DFT results

[PBE] Pb2SSe (space group R-3m): unit-cell edge length a = 4.316 Å, c-axis length = 21.14 Å